Simulation summary

compound & symmetry & case & theory & remark & result \\
\hline
aluminum nitride & - & Ge$_\text{Al}$–N$_\text{i}$ center, Q = +1, S = 1/2, point group ~Cs & DD-PBE0 on HSE06 geometries & - & net spin magnetization summed over all Al sites 0.07 electrons; net spin magnetization summed over all Ge sites 0.00 electrons; net spin magnetization summed over all N sites 0.94 electrons \\
alpha-Al2O3 & R-3c & La on Al's site next to interstitial H, charge 0, spin 1/2, about C1 symmetry & PBEsol on HSE06 geometries & this charge is never the stable one & net spin magnetization summed over all Al sites 0.03 electrons; net spin magnetization summed over all H sites 0.61 electrons; net spin magnetization summed over all La sites 0.00 electrons; net spin magnetization summed over all O sites 0.36 electrons \\